Calculated properties

When Cu$_{2}$InGaO$_{4}$ [C2/m] is calculated with r²SCAN, the electron effective mass is 0.48 mₑ.
When Bi$_{3}$Se$_{4}$Br [C2/m] is calculated with GGA-PBEsol, the V/N is 28.0 Å³/atom.
When Co$_{3}$Ir [P4/mmm] is calculated with GGA-PBEsol, the Drude ħω_p (c-axis component) is 5.466 eV, the orientationally averaged ρλ figure of merit is 4.983 10⁻¹⁶ Ω m², the product of resistivity and electron mean free path in the ab plane is 4.546 10⁻¹⁶ Ω m² and the ρλ along the c-axis is 6.170 10⁻¹⁶ Ω m².
When TiIn$_{3}$N$_{4}$ [Pm$\bar{3}$m] is calculated with SevenNet-l3i5 (machine-learned potential) (remark: without LO-TO splitting), the ω$_{max}$(Γ) is 461 cm⁻¹.
When an ultrathin sheet of Mo$_{2}$SeS$_{3}$ is calculated with r²SCAN, the electron effective mass is 0.50 mₑ.
We ran MACE-MPA-0 (machine-learned potential) on MgZr2As3Cl [P4/mmm] and found that its K$_{0}$ is 66 GPa.
When Ti$_{3}$Ta$_{2}$Co$_{4}$Cu [P4mm] is calculated with RPBE, the calculated band gap is 0.00 eV.
We ran HSE06@PBE on ZnSiN2 [R-3m] (on the lattice of ZnGeN2) and found that its calculated direct band gap is 3.405 eV.
We ran GGA-PBEsol on MgIr$_{2}$Ge [Fm$\bar{3}$m] and found that its V/N is 14.1 Å³/atom.
We ran GGA-PBE on an ultrathin sheet of BiSb$_{3}$Se$_{2}$Te$_{4}$ (-0.8% uniaxial strain in its plane, at right angles to a shortest lattice vector) and found that its E$_{vac}$ − E$_{CBM}$ is 4.24 eV.
When NiCuAl [Cm] (+1.2% uniaxial strain along [001]) is calculated with GGA-PBE, the lattice parameter a is 10.58 angstrom, the unit-cell edge length b is 2.745 angstrom, the c is 5.265 angstrom, the density is 6.666 g cm⁻³, the average nearest-neighbour interatomic distance is 2.481 angstrom and the shortest Ni–neighbor distance in the first coordination shell is 2.442 angstrom.
We ran PET-OMat-S (machine-learned potential) on PtNi$_{2}$RuAl$_{2}$ [P4mm] and found that its V/N is 12.9 Å³/atom.